DFT results

Compound & Case & Theory & Remark & Result \\
\hline
bare (111)-oriented copper surface & surface Cu atom (bonded to 9 Cu, and to Mo of the adsorbate; 0.2 Å below the adsorbate-free surface's top heavy atom) beside the adsorbed product of the step MoF6 → MoF5* + F*, adsorbate coverage of 1.14 per nm² & r2SCAN ΔSCF on r2SCAN+rVV10 geometries & its lab check passed, but had no case like this; may be in another magnetic state; the product may have lower forms & Cu 2p3/2 binding energy (referenced to the Fermi level, calibrated to one measured line) 932.47 eV; Cu 2p3/2 binding energy shift relative to the substrate peak -0.34 eV; initial-state component of the Cu 2p3/2 binding energy shift with respect to the substrate line 0.10 eV; relaxation contribution to the Cu 2p3/2 chemical shift with respect to the substrate peak -0.44 eV \\
bare (111) face of Cu2O & surface Cu atom (bonded to H and 2 O; 0.6 Å below the adsorbate-free surface's top heavy atom) beside reacted SiH4 (split into SiH3 (on Cu and O) and H (on Cu)), adsorbate coverage of 0.81 per nm² & HSE06 ΔSCF on r2SCAN+rVV10 geometries & its lab check passed, but had no case like this; another termination may be more stable; the surface is metastable, as it has a lower form; includes a rearrangement of the slab; its calibration, in a metal, may not carry over; other products may be lower; less sure for a transition metal in a compound & Cu 2p3/2 core-level binding energy (CLBE, from the surface's pre-adsorption vacuum level, aligned to one measured peak) 937.61 eV \\